With SevenNet-0 (machine-learned potential), we obtain for a neutral fluorine vacancy defect (Vac_F) (5-fold site) in Ba2 Cu1 F6 in Cmce, no. 64 (36-atom cell, from the pure elements) a defect formation enthalpy ΔH_f of 2.89 eV.